Calculated properties

| Compound | System | Theory | Remark | Energy change on moving the solute from a substitutional site in bulk Rh to the segregation site [eV] |
|---|---|---|---|---|
| Cu impurity at the Σ7 (321)[1̄11] symmetric tilt grain boundary of face-centered cubic Rh | on the most open Rh site of the GB, 1 solute/0.81 nm² | DFT (r2SCAN) | this method missed its lab check | -0.09 |